Computed values

Within r²SCAN, Rh₅AgZn₆ [Immm] is found to have a mean Bader basin volume (Rh) of 16.5 Å³, a mean Bader basin volume (Ag) of 15.7 Å³ and a mean Bader basin volume (Zn) of 10.8 Å³.

C12H36Cl2P4W [I-42m] was studied in r2SCAN+rVV10 shifted to the HSE06 gap, where its calculated onset above band gap equals 0.07 eV, its onset of direct absorption at 10 per μm equals 4.45 eV, its direct absorption at 589 nm equals 0.00 per μm and its efficiency of an ideal solar cell 0.5 μm thick by direct absorption equals 3.4 %.